DFT results

When MoTa₅N₆ [Imm2] is calculated with DFT (LDA) (remark: doubtful: it includes the strain energy of another functional's geometry), the ΔH_f is -1.43 eV per atom.